{"compound": "Cr(110) in contact with rock salt-type NaCl(110)", "method": "r2SCAN+rVV10", "remark": "this method failed a lab check: a work of adhesion's change between two substrates", "W_sep [J/m^2]": 0.70, "work of adhesion Wad (at most 2γ_metal) [J/m^2]": 0.70, "contact angle [deg]": 141}
{"compound": "body-centered cubic Na(110) on tetragonal Cu₂ZnGeS₄(110)", "method": "r2SCAN+rVV10 with HSE06 band edges", "remark": "this method failed a lab check: a barrier's change between two metals on one substrate", "Schottky barrier Φn [eV]": 0.42, "Schottky barrier Φp [eV]": 1.24}
{"compound": "cubic SrMg(100) grown on monoclinic TiO(20-1)", "method": "r2SCAN+rVV10", "W_sep [J/m^2]": 1.40, "shortest nearest-neighbour distance across the interface [Å]": 2.09, "work function of SrMg minus that of TiO [eV]": 0.59}
{"compound": "tetragonal CuInS₂(110)/tetragonal CuGaSe₂(110) heterojunction", "method": "r2SCAN+rVV10 with dielectric-dependent hybrid r2SCAN band edges", "remark": "this method missed its lab check", "conduction band offset of CuInS₂ with respect to CuGaSe₂ [eV]": -0.38}
{"compound": "Pm-3m TmTl(100) on I4/mmm Ba3In2O6(001)", "method": "r2SCAN+rVV10", "remark": "this method failed a lab check: work of separation", "W_sep [J/m^2]": 2.46}
{"compound": "tetragonal TiAlN₂(001) [rock salt (100)] grown on hexagonal WB₂(10-12)", "method": "r2SCAN+rVV10", "W_sep [J/m^2]": 3.43, "shortest nearest-neighbour distance across the interface [Å]": 2.11, "work function of TiAlN₂ minus that of WB₂ [eV]": -3.01}
{"compound": "CsCl-type TbMg(100) on matlockite-type BaHCl(001)", "method": "r2SCAN+rVV10 with HSE06 band edges", "remark": "this method failed a lab check: a barrier's change between two metals on one substrate; 4f levels left out", "Schottky barrier Φn [eV]": 0.45, "Schottky barrier Φp [eV]": 3.99}
{"compound": "cubic Fe₃O₄(100) on tetragonal BaTiO₃(100)", "method": "r2SCAN+rVV10 with HSE06 band edges", "remark": "this method failed a lab check: a barrier's change between two metals on one substrate", "Schottky barrier Φn [eV]": 0.15, "Schottky barrier Φp [eV]": 3.13}
{"compound": "Na–AlGaSb₂(001) interface", "method": "r2SCAN with HSE06 band edges", "remark": "this method failed a lab check: a barrier's change between two contacts on one III–V crystal; this method failed a lab check: a barrier's change between two nitrides or other such compounds on Si or Ge", "Schottky barrier Φn [eV]": 0.72, "Schottky barrier Φp [eV]": 0.13}
{"compound": "interface between AlBN₂ and InGaAs₂", "method": "DFT (r2SCAN)", "remark": "a learned potential made the glass; this method failed its lab check", "insulator density [g/cm³]": 2.497, "gate dielectric optical permittivity ε_opt": 3.812}
{"compound": "PdSn on Si(001)", "method": "r2SCAN with HSE06 band edges", "remark": "this method failed its lab check", "Schottky barrier Φn [eV]": 0.58, "Schottky barrier Φp [eV]": 0.54}
{"compound": "Be in place of Ge at the interface of GaAs on Ge(001)", "system": "0.78×10¹⁴ per cm²", "method": "DFT (r2SCAN)", "segregation energy relative to bulk germanium [eV]": -0.66}
{"compound": "In(101) in contact with molybdenum disilicide-type MoSi₂(001)", "method": "r2SCAN+rVV10", "W_sep [J/m^2]": 1.69, "work of adhesion Wad (at most 2γ_metal) [J/m^2]": 1.03, "contact angle [deg]": 0, "interfacial distance [Å]": 2.32}
{"compound": "P21/c ZrO2(11-1) on P2/c MgWO4(11-1)", "method": "r2SCAN+rVV10", "W_sep [J/m^2]": 1.57, "shortest nearest-neighbour distance across the interface [Å]": 1.97, "dipole-induced potential shift at the interface [eV]": 0.01}
{"compound": "Nb3Lu on amorphous Al2O3", "method": "DFT (r2SCAN)", "remark": "a learned potential made the glass; this method failed a lab check: effective work function on HfO₂", "effective work function of the metal on the dielectric [eV]": 3.477}
{"compound": "InₓAl₁₋ₓP (x = 0.375)–AlAs₁₋ₓPₓ (x = 0.1875) heterointerface, strained to GaAs (001)", "method": "HSE06 with spin–orbit coupling", "conduction band offset of AlAs₀.₈₁₂₅P₀.₁₈₇₅ with respect to In₀.₃₇₅Al₀.₆₂₅P [eV]": 0.000, "valence band offset of In₀.₃₇₅Al₀.₆₂₅P with respect to AlAs₀.₈₁₂₅P₀.₁₈₇₅ [eV]": -0.182, "computed bandgap of In₀.₃₇₅Al₀.₆₂₅P [eV]": 2.141, "computed bandgap of AlAs₀.₈₁₂₅P₀.₁₈₇₅ [eV]": 1.959}
{"compound": "amorphous Zr0.8Sr0.2O1.8 on GaN", "method": "dielectric-dependent PBE0", "remark": "a learned potential made the glass", "computed gate dielectric bandgap [eV]": 5.825}
{"compound": "W₂B–InGaP₂(001) interface", "method": "DFT (r2SCAN)", "areal energy density of the interface [J/m^2]": 1.27}
{"compound": "S solute in Cu", "method": "DFT (r2SCAN)", "concentration derivative of the stacking fault energy [mJ/m² per at.%]": -9.197, "solute-free stacking fault energy [mJ/m²]": 51.074, "volume increase per atom of solute in solid solution [Å³]": 3.911}
{"compound": "TiN(001) in contact with Al₂O₃(11−20) (corundum type)", "method": "r2SCAN+rVV10", "interfacial distance [Å]": 2.06}
{"compound": "tetragonal Zr₅Te₄(110) grown on trigonal MgCl₂(0001)", "method": "r2SCAN+rVV10", "remark": "this method failed a lab check: work of separation", "W_sep [J/m^2]": 0.22}
{"compound": "In0.375Al0.5625Ga0.0625As0.25Sb0.75/In0.8125Ga0.1875As0.75Sb0.25 on GaSb(001)", "method": "HSE06 with spin–orbit coupling", "conduction band offset of In₀.₈₁₂₅Ga₀.₁₈₇₅As₀.₇₅Sb₀.₂₅ with respect to In₀.₃₇₅Al₀.₅₆₂₅Ga₀.₀₆₂₅As₀.₂₅Sb₀.₇₅ [eV]": -1.049, "valence band offset of In₀.₃₇₅Al₀.₅₆₂₅Ga₀.₀₆₂₅As₀.₂₅Sb₀.₇₅ with respect to In₀.₈₁₂₅Ga₀.₁₈₇₅As₀.₇₅Sb₀.₂₅ [eV]": 0.107, "computed bandgap of In₀.₃₇₅Al₀.₅₆₂₅Ga₀.₀₆₂₅As₀.₂₅Sb₀.₇₅ [eV]": 1.095, "computed bandgap of In₀.₈₁₂₅Ga₀.₁₈₇₅As₀.₇₅Sb₀.₂₅ [eV]": 0.153}
{"compound": "cubic Laves phase YRh₂(111) grown on hexagonal WS₂(0001)", "method": "r2SCAN+rVV10", "shortest nearest-neighbour distance across the interface [Å]": 2.34, "dipole-induced potential shift at the interface [eV]": -1.09}
{"compound": "P-4m2 InGaP2(112) [zincblende (110)] on I-42d ZnSnP2(110), fit 3", "method": "hybrid DFT (HSE06)", "remark": "not checked against measurements", "valence band offset of InGaP₂ with respect to ZnSnP₂ [eV]": -0.04, "conduction band offset of InGaP₂ with respect to ZnSnP₂ [eV]": 0.04}
{"compound": "orthorhombic NiSi(001) grown on tetragonal Sr₂ZnN₂(001)", "method": "r2SCAN+rVV10", "remark": "this method failed a lab check: work of separation", "W_sep [J/m^2]": 1.65}
{"compound": "HfPd₃–AlN(000-1) interface", "method": "DFT (r2SCAN)", "areal energy density of the interface [J/m^2]": 2.17}
{"compound": "Ni₂Si–6H-SiC(0001) interface", "experiment": "Ni2Si on SiC (4H): Schottky barrier for holes = 0.75 eV (1e+20 carriers per cm³, annealed ohmic contact, Al-implanted p-type (Al concentration given), thermionic field emission fit, contact resistivity vs temperature); Ni2Si on SiC (6H): Schottky barrier for electrons = 1.3 eV (film, low-doped n-type)", "method": "r2SCAN with HSE06 band edges", "remark": "this method failed its lab check", "Schottky barrier Φn [eV]": 1.39, "Schottky barrier Φp [eV]": 1.52}
{"compound": "C49 ZrSi₂(001) on cubic Y₂O₃(110)", "method": "r2SCAN+rVV10 with HSE06 band edges", "remark": "this method failed a lab check: a barrier's change between two metals on one substrate", "Schottky barrier Φn [eV]": 1.60, "Schottky barrier Φp [eV]": 4.08}
{"compound": "GaSb/In0.3125Ga0.6875As0.3125Sb0.6875 on GaSb(001)", "method": "HSE06 with spin–orbit coupling", "valence band offset of GaSb with respect to In₀.₃₁₂₅Ga₀.₆₈₇₅As₀.₃₁₂₅Sb₀.₆₈₇₅ [eV]": 0.099, "computed bandgap of GaSb [eV]": 0.589}
{"compound": "vertical MoTeS/WTeS heterostructure of monolayers", "method": "r2SCAN+rVV10", "E_bind [meV Å⁻²]": 17.84, "interlayer distance [Å]": 3.326, "interface dipole (ID) [eV]": 0.046}
{"compound": "cubic LaB₆(111) on trigonal SnS₂(0001)", "method": "r2SCAN+rVV10 with HSE06 band edges", "remark": "this method failed a lab check: a barrier's change between two metals on one substrate", "Schottky barrier Φn [eV]": 0.22, "Schottky barrier Φp [eV]": 2.07}
{"compound": "Ti3SiC2 on GaN(10-10)", "experiment": "Ti3SiC2 on GaN: Schottky barrier for holes = 0.7 eV (p-type; sputtered Ti-Si-C film annealed at 1073 K to form Ti3SiC2, current-voltage)", "method": "r2SCAN with HSE06 band edges", "remark": "this method failed its lab check", "Schottky barrier Φn [eV]": 0.68, "Schottky barrier Φp [eV]": 2.47}